Calculated properties

At the HSE06 ΔSCF on r²SCAN geometries level, a substitutional osmium impurity at the gallium site in CuAu-type In0.5Ga0.5As (In and Ga in alternate (001) planes (the real alloy is mostly random), charge +1, atom: As with 1 Os at 2.37 Å, 1 Ga at 2.54 Å and 2 In at 2.67 Å, 2.4 Å from the defect) (remark: such values missed their lab check; one k-point can split like atoms by about 0.3 eV) shows an As 3d BE shift vs. pristine crystal of 0.38 eV.

According to HSE06+rVV10 on r²SCAN+rVV10 geometries, single Cs atom on free-standing ML 1T-PtS2 with a top-bottom S vacancy pair at the shortest possible separation (remark: the same calculation in r2SCAN+rVV10 missed its lab check; the empty opening is metastable) has a binding energy at the most stable site, relative to the free atom (positive = bound) of 3.77 eV, a relative energy of the permeation transition state (reference: isolated atom) of 0.66 eV, an energy relative to an adatom on the pristine sheet at its deepest site of -1.47 eV and an E_TS for penetration vs. adatom on the pristine sheet of 2.97 eV.

At the DFT-r2SCAN level, a vanadium interstitial defect in nickel monosilicide (Pnma, orthorhombic) (remark: not checked against measurements; it pushes an atom of Ni off its site) shows a heat of solution of V from bulk vanadium of 1.75 eV.

According to DFT-HSE06, V_O defect in the interface region of a-Al2O3 on a-SiO2 (0.9 Å into the amorphous SiO2 from interface 1, total charge 0, reaction: Si-Si + HF → Si-F + H-Si) (remark: one path at one site in one model; not checked against measurements) has an energy of the initial state with respect to the neutral site plus free HF of -0.16 eV, an apparent reaction barrier measured from the isolated neutral site and gaseous HF of 1.78 eV and an E_FS relative to neutral site + HF(g) of -0.08 eV.

According to harmonic transition-state theory on r²SCAN+rVV10//rev-vdW-DF2, the elementary step CH2* → CH* + H* on RhAl(110) (Al/Rh termination, Al(CH3) precoverage 5.9 nm⁻²) (surface cell area 1.01 nm²) (remark: the same calculation in rev-vdW-DF2 missed its lab check on clean surfaces' barriers; an adsorbed state may be short-lived; the surface itself rearranges; only an estimate, as no saddle converged) has a 300 °C reverse rate constant per site at unit coverages, log10(k/s⁻¹) of 3.4.

According to DFT-HSE06, a substitutional manganese impurity at the titanium site in anatase titania (charge -2, spin 5/2, about D2d symmetry, nucleus: O with 2 Ti at 1.86 to 1.87 Å and 1 Mn at 2.19 Å, 2.19 Å from the atom with the most spin, mean of 2 alike) has an isotropic hyperfine interaction with the oxygen-17 nucleus of -7.62 MHz, a ¹⁷O dipolar hyperfine coupling T (A∥ = a_iso + 2T) of -1.19 MHz, an integrated spin magnetization in the atom's Voronoi volume of 0.051 electrons, a N_s↑ − N_s↓ in the atom's PAW sphere of 0.004 electrons and a N_p↑ − N_p↓ in the atom's PAW sphere of 0.025 electrons.

According to HSE06//r²SCAN+rVV10, single-layer MoS2 with 5.7 adsorbed H atoms per nm² (1.40 nm² surface cell) (remark: a rebuilt layer, which a real surface needn't reach) has a slab VBM vs. vacuum of -5.30 eV and a LUMO level of the slab relative to vacuum of -4.30 eV.

According to DFT-PBEsol, a single Ti adatom on Ru(10-10) (remark: the same calculation in r2SCAN+rVV10 missed its lab check on metal adatoms) has an energy of adsorption from the free atom (negative for stable adsorption) of -6.953 eV.

According to ωB97M-V/C-PCM//B3LYP-D4, NH3-promoted Si–N hydrolysis of the silicon nitride model cluster Si(NHSiH3)2(NH2)-NH2 in water (with 3 extra explicit water molecules and 1 M etchant, via an associative route) (remark: this method missed its lab check; in ωB97M-V/SMD it lies below a neighboring minimum, so is no barrier from that side) has a free energy at 25 °C of the second activated complex (2 hydrogen transfers) relative to the sum of the individual reactant free energies of 73.2 kJ/mol and a ΔG(TS3, Si–N cleavage) vs. separated reactants at 25 °C of 10.7 kJ/mol.

According to LAK on r²SCAN geometries, an In atom (bonded to 5 O; 3.30 Å from the defect) at an O vacancy (charge +2; the missing O was bonded to 3 In; nearest metals In at 1.8 Å, In at 2.4 Å, In at 2.5 Å, In at 3.2 Å and In at 3.3 Å) in a-In–Ga–Zn–O with cation ratio In:Ga:Zn = 10:1:1 (remark: such values missed their lab check, which had only other elements; a learned potential made the glass) has a ¹¹⁵In quadrupole coupling C_Q (eQV_zz/h) of -232 MHz.

At the r²SCAN+rVV10 level, the reaction Si-N + HCl → Si-Cl + H-N of one molecule with one Si-N bond in Si4O5N2 (amorphous) (at one 1.84 Å bond picked for a low product, with the attacked Si bonded to 3 O and 1 N, and the leaving N to 3 Si at angles of 110° and 142° to the bond, at the transition state) (remark: a learned potential made the glass) shows an imaginary frequency ω_i of the unstable mode in an otherwise rigid glass of 223 cm^-1, a Si(attacked)–N(leaving) distance of 2.03 angstrom, a Si···Cl separation of the attacked centre and the guest molecule's Cl of 2.47 angstrom, a distance d(Cl–H) between the molecule's Cl and the H being transferred of 1.30 angstrom and a distance between the leaving N and the transferred H of 1.84 angstrom.

According to DFT-r2SCAN, an In atom (bonded to 5 O and 1 H; to 6 O without the defect; 1.90 Å from the defect) at interstitial H (charge -1; as H on metal; nearest metals Zn at 1.6 Å, In at 1.9 Å, Zn at 2.5 Å, Ga at 3.5 Å and Ga at 3.5 Å) in a-InGaZnO4 (remark: such values missed their lab check, which had only other elements; a learned potential made the glass; usually not the lowest form at this charge) has a ¹¹⁵In quadrupole coupling C_Q (eQV_zz/h) of 54 MHz and an electric field gradient asymmetry parameter of 0.87.

According to DFT-HSE06, interstitial O near the a-SiO2/a-InGaZnO4 interface (InGaZnO4 (amorphous), 4.7 Å in from interface 1, first coordination shell 1 In + 1 O + 1 Zn at defect charge +2 vs. 1 Ga + 1 In + 1 Zn at -2) (remark: one site in one model; this method missed its lab check) has an isotropic O-17 hyperfine coupling constant of the atom with the largest spin density, charge state -1 of -45.8 MHz.

According to optB88-vdW//rev-vdW-DF2, CoCl2 adsorbed on (110)-oriented CoAl with Al/Co termination after predeposition of 17.6 Co atoms/nm² (surface cell area 0.91 nm²) (remark: the same calculation in rev-vdW-DF2 missed its lab check on clean surfaces; it may split as it lands) has an adsorption energy, with more negative values meaning stronger binding of -3.82 eV.

According to DFT-r2SCAN, an yttrium–tungsten defect pair (Y_{Zr}–W_{Hf}) in ordered Hf0.5Zr0.5O2 (Pc, monoclinic) (polar orthorhombic phase, Hf and Zr in alternate (001) planes, charge +1, atom: O with 1 W at 1.90 Å, 1 Y at 2.22 Å and 1 Zr at 2.23 Å, 1.9 Å from the defect) has a net Bader charge on O in the ground state of -1.20 e and a defect-induced change in the Bader charge on oxygen of 0.12 e.

According to DFT-HSE06, a vacancy–titanium defect pair (V_{Ga}–Ti_{Ga}) in β-gallium(III) oxide (C2/m, monoclinic) (charge +1, spin 1/2, on the Ga site with 4 O at a mean 1.84 Å and the Ga site with 4 O at a mean 1.84 Å, about C2 symmetry, nucleus: Ga with 4 O at 1.82 to 1.87 Å, 3.53 Å from the atom with the most spin, mean of 2 alike) (remark: the ground state is unsure; may be spin-contaminated; the isotropic part lacks core polarization) has a ⁶⁹Ga A-tensor eigenvalue of least magnitude of 47.2 MHz, a ⁶⁹Ga A-tensor eigenvalue of intermediate magnitude of 49.9 MHz and a ⁶⁹Ga A-tensor eigenvalue of largest magnitude of 51.7 MHz.